Computed values

crystal & symmetry & system & theory & remark & work function φ [eV] \\
\hline
orthorhombic Nb2MgS4 & Pnnm, orthorhombic & (100) facet, 11.5-Å-thick slab & PBEsol & - & 4.6 \\
hexagonal ZnAuRh2Ba4 & P-6m2, hexagonal & (11-20) facet, 4.5-Å-thick slab & r²SCAN+rVV10 & - & 2.6 \\
tetragonal NbHf2Te2 & I4/mmm, tetragonal & 2D form, 3-layer & LDA & - & 4.1 \\
tetragonal AuRh2Zr2 & P4/mbm, tetragonal & (100) facet, 11.0-Å-thick slab & r²SCAN+SOC & doubtful: the cells may differ in a second way, such as a distortion that only some of them made, so their differences needn't come from the stated change & 3.6 \\